Calculated properties

According to DD-PBE0 on HSE06 geometries, Li on Ga's site next to Mn on Ga's site in wurtzite GaN in P63mc (charge -2, spin 2, about Cs symmetry, nucleus: Ga with 4 N at 1.92 to 1.96 Å, 3.2 Å from the atom with the most spin, mean of 2 alike) has a ⁶⁹Ga nuclear quadrupole coupling eQV_zz/h of -6.17 MHz and a N↑ − N↓ in the atom's Voronoi cell of 0.011 electrons.